Within DFT (PBE), NiAs-type PtSb (P6₃/mmc) is found to have a density of states within about 0.2 eV of the Fermi level of 0.481 states/eV per atom.